First-principles data

MoOS [P4/nmm], sheet, 1 layer thick by DFT (LDA) → cleaving energy 0.3 J/m^2
SnGeS2 [P21/m] by rev-vdW-DF2 → volume per atom 23 Å³/atom
CoNiAl<sub>2</sub> [P4/mmm], (110) surface plane, 6.1 Å thick film by DFT (LDA) (remark: doubtful: it includes the strain energy of another functional's geometry) → surface energy per unit area 2.2 J/m^2
L12 PdPt<sub>3</sub> by DFT-PBEsol → frequency of the highest optical mode at Γ in the computed cell 213.2 1/cm
NbSiC<sub>2</sub> [R3m], neutral Si monovacancy, periodic cell with 28 atoms by DFT (r2SCAN) → electronic density of states near the Fermi level (within about 0.4 eV) 0.289 states/eV per atom
Mg5ZnO6 [P-6m2], neutral O vacancy (site 1 of 4), 36-atom cell, from the pure elements by SevenNet-0 (machine-learned potential) → E<sub>form</sub> 6.4 eV
VO2 [Pnma] by DFT-PBEsol → unit cell dimension a 5.865 angstrom, unit-cell parameter b 3.795 angstrom, unit-cell edge length c 8.380 angstrom
Ba2Mn2OSe2F2 [I4/mmm], (100) surface, 6.4 Å film by AM05 → WF 2.3 eV
Al<sub>2</sub>In<sub>2</sub>P<sub>2</sub>AsSb [Pmm2] by DFT-PBE → calculated Vickers hardness (empirical relation) 4.808 GPa, longitudinal acoustic velocity (polycrystalline average) 4.863 km s⁻¹, S-wave velocity of the polycrystalline material 2.730 km s⁻¹, Debye temperature from elastic constants 304.0 K
orthorhombic NiGe, (010) surface plane, 6.9 Å thick film by vdW-DF-cx → calculated band gap 0.0 eV
Zr<sub>4</sub>Nb<sub>2</sub>CN<sub>5</sub> [P2/m], dopants on nearby sites by rSCAN (remark: doubtful: it includes the strain energy of another functional's geometry) → pairwise interaction energy ΔE<sub>int</sub> (positive = repulsive) 0.123 eV
GaAl<sub>2</sub>PAs<sub>2</sub> [Imm2], (010) surface plane, 6.0 Å thick film by revPBE+D3(BJ) → calculated band gap 0.4 eV